crystal; symmetry; case; method; result
Mo13 Ti3; Amm2, no. 38; -; HSE06; E_f -0.09 eV per atom
Ge3 Se2 Sn1 Te2; P4mm, no. 99; -; MS0; CBM effective mass 0.19 m0
Cu2 O3 Sr1; Cmmm, no. 65; -; WC; mean density of states in a window of roughly ±0.2 eV centred on EF 0.314 states/eV per atom
Al1 Nb1 Ru2; P4/mmm, no. 123; P4/mmm atomic arrangement with 33% mixed pairs; r2SCAN; "D_calc 9.162 g/cc; mean NN distance 2.658 Å"